Calculations on Zr4Ir7Co [C2/m, no. 12] with PET-OMat-S (machine-learned potential) yield an enthalpy of formation of -0.67 eV/atom.

Calculations on WVC2 [Pmm2, no. 25] with MACE-MPA-0 (machine-learned potential) yield an enthalpy of formation of -0.18 eV/atom.

Calculations on YGaAl2N4 [Pm] with r²SCAN yield an enthalpy of formation of -1.24 eV/atom.

With MACE-MPA-0 (machine-learned potential), we obtain for Cu2Pt [R32] an enthalpy of formation of -0.11 eV/atom.

Calculations on ordered Si2.5Ge0.5P4 [Pm, no. 6] with PET-MAD-S 1.6 (machine-learned potential) yield an enthalpy of formation of 0.00 eV/atom.

Calculations on Hf3CoPd2Ge3 [Amm2] with optB88-vdW (remark: doubtful: it includes the strain energy of another functional's geometry) yield an enthalpy of formation of -0.71 eV/atom.

Calculations on IrNiCu [P3m1, no. 156] with MACE-MPA-0 (machine-learned potential) yield an enthalpy of formation of 0.07 eV/atom.

With LDA, we obtain for titanium orthosilicate [P6_3mc, no. 186] (remark: doubtful: it includes the strain energy of another functional's geometry) an enthalpy of formation of -3.17 eV/atom.

With SevenNet-0 (machine-learned potential), we obtain for KTe2O6 [Fd-3m] an enthalpy of formation of -1.20 eV/atom.

With PBEsol, we obtain for GaIn2Sb3 [Cmcm, no. 63] an enthalpy of formation of 0.12 eV/atom.

With SevenNet-l3i5+D3(BJ) (machine-learned potential), we obtain for MgSn7O8 [R3m, no. 160] an enthalpy of formation of -1.21 eV/atom.

Calculations on Mn2PtNi5 [P4/mmm, no. 123] with PET-OMat-S (machine-learned potential) yield an enthalpy of formation of -0.18 eV/atom.

Calculations on AsSbSeTe2 [R3m, no. 160] with LDA yield an enthalpy of formation of -0.12 eV/atom.

With PET-OMat-S+D3(BJ) (machine-learned potential), we obtain for ScAlGa2N4 [Pm, no. 6] an enthalpy of formation of -1.09 eV/atom.

Calculations on SrIn2Al2 [Imm2, no. 44] with LAK yield an enthalpy of formation of -0.25 eV/atom.

Calculations on ZrWMo2N4 [P2/m, no. 10] with LAK (remark: doubtful: it includes the strain energy of another functional's geometry) yield an enthalpy of formation of -0.60 eV/atom.